{"formula": "In₂CuAsSe₂", "sg": "I-4m2", "xc": "DFT (PBEsol)", "energy of formation [eV per atom]": -0.32}
{"formula": "Cd₂ZnMg₃Cl₆", "sg": "C2/m", "xc": "HSE03", "remark": "doubtful: it includes the strain energy of another functional's geometry", "energy of mixing from MgCdCl2 and MgZnCl2 in the R-3m structure [meV/atom]": -0.957}
{"formula": "Sn₂Ni₃Cu₃", "sg": "Fmmm", "case": "+3% isotropic strain within the (100) plane", "xc": "optB88-vdW", "density of states within about 0.2 eV of the Fermi level [states/eV per atom]": 0.547}
{"formula": "ordered Si₀.₅Ge₀.₅", "sg": "P4₃22", "case": "+2.4% strain applied along the [001] axis", "xc": "PET-OMAD-S (machine-learned potential)", "energy relative to the unstrained cell [meV/atom]": 3.454, "uniaxial stress, positive in tension [GPa]": 2.209}
{"formula": "GaAuSrBa", "sg": "R3m", "xc": "HSEsol", "calculated band gap [eV]": 0.00}
{"formula": "IrNbTaTi", "sg": "F-43m", "case": "-0.5% isotropic strain within the (001) plane", "xc": "r2SCAN meta-GGA", "lowest optical phonon at the zone centre (negative if imaginary) [cm⁻¹]": 154.7}
{"formula": "Cu₂GeSiAs₄", "sg": "I-42m", "xc": "DFT (PBEsol)", "energy of formation [eV per atom]": 0.00}
{"formula": "Rh₂Ta", "sg": "Cmmm", "xc": "r2SCAN+SOC", "density of states within about 0.2 eV of the Fermi level [states/eV per atom]": 0.446}